Calculated properties

PBE0-D3(BJ)/SMD//B3LYP-D4 with 12 explicit outer waters run on aqueous equilibrium [TiOCl3(OH)]²⁻ + Cl⁻ + H⁺ ⇌ [TiOCl4(H2O)]²⁻ (remark: not checked against measurements, and ωB97M-V/SMD's mean absolute error on binding constants is 1.8 log units) finished: logarithm of the equilibrium constant (log_10 K) at 25 °C = -1.6
r²SCAN run on ScAl in Pm-3m, #221, H at a vacancy trap on the Al sublattice, H with 1 Al and 4 Sc neighbors finished: H vibrational energy ħω (lowest of three modes, frozen host lattice) = 93 meV, ħω_2 of H in the frozen host (ω1 ≤ ω2 ≤ ω3) = 93 meV, vibrational quantum hν of H in a rigid host (stiffest of three modes) = 133 meV
RPBE//r2SCAN+rVV10 run on restructured a-Si3N4 with NH2 and NH groups after substituting Br for 2.6 NH2 groups per nm², reaction NH2(surface) + 1/2 Br2(g) → Br(surface) + 1/2 N2(g) + H2(g), lateral cell area of 1.16 nm² (remark: not checked against measurements; its edge-sharing tetrahedra may be unusually reactive; one patch of a glass that a learned potential made) finished: ΔEr averaged over coverage from 0 to this value = 0.00 eV
r²SCAN run on amorphous In-Ga-Zn oxide (In:Ga:Zn = 2:1:1), O atom (bonded to 2 In and 1 Ga; 2.99 Å from the defect) at an O vacancy holding two H (charge 0; as two H on metals; the missing O was bonded to 2 Ga and 1 Zn; nearest metals Ga at 1.9 Å, Zn at 1.9 Å, Ga at 2.2 Å, Ga at 2.8 Å and In at 3.6 Å) (remark: such values missed their lab check; a learned potential made the glass; includes a lasting rearrangement of the glass) finished: oxygen-17 quadrupolar coupling C_Q = 4.86 MHz, EFG asymmetry parameter η = 0.63
transition-state theory on HSE06-D3(BJ)//r2SCAN+rVV10 run on non-crystalline SiO2 with 4.1 surface OH groups per square nanometer, bis(cyclopentadienyl)dimethylhafnium adsorbed on a full inhibitor layer of butylphosphonic acid (bound by BuPO3H2 + OH* → PC4H10O3* + H2O; 3.4 per nm²), less one molecule per cell,, lateral cell area: 1.45 nm² (remark: not checked against measurements; one patch of a glass that a learned potential made; the slab has a lower form; with estimated vibrations) finished: activation energy for molecular desorption from the Arrhenius equation at 250 °C = 0.79 eV, common logarithm of k_des in s⁻¹ for the molecularly adsorbed species leaving intact at 150 °C = 8.3, common logarithm of k_des in s⁻¹ for the molecularly adsorbed species leaving intact at 250 °C = 10.1, common logarithm of k_des in s⁻¹ for the molecularly adsorbed species leaving intact at 350 °C = 11.3
r²SCAN run on monoclinic HfO2, space group P21/c, doped with scandium (12.5% of cation sites) and containing 3.12% compensating oxygen vacancies, stress-free, Hf28Sc4O62 SQS supercell, one configuration (remark: not checked against measurements) finished: energy above the polar orthorhombic phase (Pca2_1) = -58.5 meV per formula unit
r2SCAN+rVV10 run on vacancy-compensated Fe-doped Pca2₁ Hf0.5Zr0.5O2, Fe on 12.5% of cation sites and vacancies on 3.12% of O sites, unstressed, a single quasi-random Hf14Zr14Fe4O62 supercell, uniform P reversal in which polar and spacer layers trade places (remark: this method missed its lab check; an electronic state is unsure; real films switch at far lower fields) finished: Ec,int from the path's maximum slope, forward direction = 13.1 MV/cm, backward intrinsic coercive field (maximum-slope estimate from the switching path) = 8.9 MV/cm
r2SCAN+rVV10 run on non-crystalline TiO2 with 4.1 surface OH groups per square nanometer, reaction MoCl5 → MoCl4* + Cl* at a full inhibitor layer of aniline (bound by aniline + OH* → C6H6N* + H2O; 2.7 per nm²), less one molecule per cell,, lateral cell area: 1.46 nm² (remark: not checked against measurements; one patch of a glass that a learned potential made) finished: ETS relative to the separated reactants = -0.70 eV, surface reaction barrier starting from the adsorbed state = 1.11 eV, TS energy on the inhibited surface relative to that on the uninhibited surface, each at its best site = 0.71 eV, reaction energy to the adsorbed products, relative to the separated reactants = -1.46 eV
transition-state theory on r2SCAN+rVV10 run on amorphous SiOCN with 11% H (modelled as Si40O40N18C10H14), one HF molecule, at one cell's bottleneck, centred 2.16 Å from the nearest atom of the undisturbed glass, closest contact H to N 2.16 Å (remark: not checked against measurements; the glass is a bond-switching model; may hold only below about 10^0 Pa; for the intact gas, which may also react with the glass; the gas only turns or shifts at the saddle; uncertain by an order of magnitude or more; a real film may be far more permeable) finished: base-10 logarithm of the gas permeability of that cell in mol/(m·s·Pa) at 25 °C in the dilute limit = -14.2
r2SCAN with spin–orbit coupling + Boltzmann transport with a constant relaxation time run on CaGa2Al2 in I4/mmm, #139, relaxed using the r2SCAN functional (remark: the same calculation in r2SCAN missed its lab check on Hall coefficients for a constant mean free path; the mean Hall coefficient's sign depends on the scattering that is assumed; so anisotropic that a polycrystal's value can lie far from the mean) finished: initial slope dρ_H/dB of the ordinary Hall resistivity for B ∥ a at 295 K (negative if electron-like) = 2.84 ×10⁻¹⁰ m³/C, ordinary Hall coefficient R0 in the low-field limit (T = 295 K, H ∥ c, negative for electrons) = -2.09 ×10⁻¹⁰ m³/C, ordinary Hall coefficient R0 in the weak-field limit at 295 K, averaged over directions (negative for electron-like carriers) = 1.19 ×10⁻¹⁰ m³/C
harmonic transition-state theory on RPBE//rev-vdW-DF2 run on dissociation of adsorbed CH3CH2OH into adsorbed CH3CH2O and H on Ru(0001) with 1.9 preadsorbed Cp ligands per nm², simulation cell of 1.59 nm² in the surface plane (remark: the reactant is unbound in this method, so this means little) finished: decadic logarithm of the forward rate coefficient in s⁻¹ at 200 °C = 9.1, decadic logarithm of the forward rate coefficient in s⁻¹ at 300 °C = 9.8, decadic logarithm of the forward rate coefficient in s⁻¹ at 400 °C = 10.3
harmonic transition-state theory on optB88-vdW//rev-vdW-DF2 run on bond scission in SiH2F2* yielding SiH2F* + F* on hexagonal MoSi2(10-11) terminated by Si atoms (remark: the same calculation in rev-vdW-DF2 missed its lab check on barriers) finished: decadic logarithm of the forward rate coefficient in s⁻¹ at 200 °C = 2.3, decadic logarithm of the forward rate coefficient in s⁻¹ at 300 °C = 3.8, decadic logarithm of the forward rate coefficient in s⁻¹ at 400 °C = 4.9, log10 of the reactive sticking probability at 300 °C = -8.8